Computed values

r2SCAN gives Zr₂Rh₅Al [Pbam] an E_form of -0.96 eV per atom.
r2SCAN predicts that LaPtCuSn₂ [P2₁/m] has an E_form of -0.77 eV per atom.
r²SCAN+rVV10 predicts that ZrTeSe [P3m1] has an E_form of -1.31 eV per atom.
PBEsol gives Y₂CuGe₃ [Fmmm] an E_form of -0.74 eV per atom.